DFT results

Ga4V2O9 in P-3c1 was studied in r2SCAN+U, where its Ga 4s orbital occupancy per atom equals 0.5, its occupied Ga 4s band center relative to the valence band maximum equals -7.53 eV, its Ga 4p orbital occupancy per atom equals 0.7, its occupied Ga 4p band center relative to the valence band maximum equals -5.56 eV, its V 3d orbital occupancy per atom equals 3.1 and its occupied V 3d band center relative to the valence band maximum equals -2.31 eV.
Tl2Rh2SnS6 in P-31m was studied in DFT (r2SCAN), where its Tl 6s orbital occupancy per atom equals 1.9, its occupied Tl 6s band center relative to the valence band maximum equals -4.72 eV, its Tl 6p orbital occupancy per atom equals 0.9, its Rh 4d orbital occupancy per atom equals 7.8, its occupied Rh 4d band center relative to the valence band maximum equals -2.37 eV and its Sn 5s orbital occupancy per atom equals 1.3.
NpPO4 in P21/c was studied in r2SCAN+U, where its Np 6d orbital occupancy per atom equals 1.1, its occupied Np 6d band center relative to the valence band maximum equals -5.95 eV, its Np 5f orbital occupancy per atom equals 4.2, its occupied Np 5f band center relative to the valence band maximum equals -0.20 eV, its P 3p orbital occupancy per atom equals 1.0 and its occupied P 3p band center relative to the valence band maximum equals -7.58 eV.
Within DFT (r2SCAN), MgSn in R-3m is found to have a Sn 5s orbital occupancy per atom of 1.8, a DOS-weighted average of E − EF over occupied Sn 5s states of -7.23 eV, a Sn 5p orbital occupancy per atom of 3.4 and a DOS-weighted average of E − EF over occupied Sn 5p states of -2.72 eV.
Within DFT (r2SCAN), Sc3Rh4Ga2 in P-3m1 is found to have a Ga 4p orbital occupancy per atom of 2.4 and a DOS-weighted average of E − EF over occupied Ga 4p states of -3.25 eV.
Within DFT (r2SCAN), pyrochlore cadmium pyroniobate is found to have a Cd 4d orbital occupancy per atom of 10, an occupied Cd 4d band center relative to the valence band maximum of -6.03 eV, a Nb 4d orbital occupancy per atom of 2.5, an occupied Nb 4d band center relative to the valence band maximum of -3.71 eV, an O 2p orbital occupancy per atom of 5.0 and an occupied O 2p band center relative to the valence band maximum of -2.01 eV.
CrMn2C in P2_1/m was studied in DFT (r2SCAN), where its Cr 3d orbital occupancy per atom equals 5.1, its DOS-weighted average of E − EF over occupied Cr 3d states equals -2.40 eV, its Mn 3d orbital occupancy per atom equals 5.6, its DOS-weighted average of E − EF over occupied Mn 3d states equals -2.93 eV, its C 2p orbital occupancy per atom equals 3.5 and its DOS-weighted average of E − EF over occupied C 2p states equals -5.01 eV.
Within r2SCAN+U, Rb3Li2VF8 in P-3m1 is found to have a Rb 4p orbital occupancy per atom of 6.0, an occupied Rb 4p band center relative to the valence band maximum of -9.64 eV, a V 3d orbital occupancy per atom of 2.9, an occupied V 3d band center relative to the valence band maximum of -2.40 eV, a F 2p orbital occupancy per atom of 5.8 and an occupied F 2p band center relative to the valence band maximum of -3.98 eV.
Within DFT (r2SCAN), Mo5Cr4 in I4/mmm is found to have a Mo 4d orbital occupancy per atom of 5.2, a DOS-weighted average of E − EF over occupied Mo 4d states of -2.88 eV, a Cr 3d orbital occupancy per atom of 5.0 and a DOS-weighted average of E − EF over occupied Cr 3d states of -2.37 eV.
Within DFT (r2SCAN), RuRhPt4 in P4/mmm is found to have a Ru 4d orbital occupancy per atom of 7.2, a DOS-weighted average of E − EF over occupied Ru 4d states of -3.21 eV, a Rh 4d orbital occupancy per atom of 8.1, a DOS-weighted average of E − EF over occupied Rh 4d states of -2.92 eV, a Pt 5d orbital occupancy per atom of 8.9 and a DOS-weighted average of E − EF over occupied Pt 5d states of -3.76 eV.
Within DFT (r2SCAN), GdYb(PO4)2 in I-4m2 is found to have an Yb 4f orbital occupancy per atom of 13, an occupied Yb 4f band center relative to the valence band maximum of -1.43 eV, a P 3p orbital occupancy per atom of 1.0, an occupied P 3p band center relative to the valence band maximum of -5.05 eV, an O 2p orbital occupancy per atom of 5.0 and an occupied O 2p band center relative to the valence band maximum of -2.61 eV.
Within r2SCAN+rVV10, Bi2Cu2Al2S3Cl8 in P63/m is found to have a S 3p orbital occupancy per atom of 4.7, an occupied S 3p band center relative to the valence band maximum of -4.03 eV, a Cl 3p orbital occupancy per atom of 5.5 and an occupied Cl 3p band center relative to the valence band maximum of -3.99 eV.